Calculations on the (100) surface of HfGeS (P4/nmm) (film thickness 5.4 Å) with r2SCAN (remark: doubtful: it includes the strain energy of another functional's geometry) yield a surface formation energy of 1.54 J m⁻².
With BEEF-vdW, we obtain for the (100) surface of Hf3CoGa3 (C2/m) (film thickness 9.3 Å) (remark: doubtful: it includes the strain energy of another functional's geometry) a surface formation energy of 1.90 J m⁻².